Computed values

At the r2SCAN on HSE06 geometries level, nickel in an interstitial position in monoclinic HfO2 (charge +3, spin 1/2, about C1 symmetry, nucleus: Ni with 4 O at 1.83 Å and 2 Hf at 2.56 to 2.61 Å, part of the defect and with the most spin) (remark: transition-metal guests' couplings missed their lab check; the orbital term is left out, and may be large) shows an axial ⁶¹Ni hyperfine coupling b (A∥ = a + 2b) of -57.7 MHz.